r²SCAN run on Ca5BiPO2 in Cm finished: first-shell ⟨d⟩ at the Ca site = 2.429 angstrom
HSE run on Ba3Ca2Nb4O15 in P3m1, #156, on the lattice of Ba3Sr2Nb4O15 (remark: doubtful: the result may have an error that comes from the set-up or the analysis) finished: first-shell ⟨d⟩ at the Ca site = 2.723 angstrom